Compound, Symmetry, Method, Elastic stiffness coefficient c44 [GPa], VRH Poisson's ratio, Aggregate compressional wave velocity V_P [km s⁻¹], v_t (polycrystal) [km s⁻¹], Debye temperature from elastic wave velocities [K]
MgPtGa₃, "I4mm, no. 107", MACE-MPA-0 (machine-learned potential), 22.68, 0.374, 3.571, 1.603, 204.7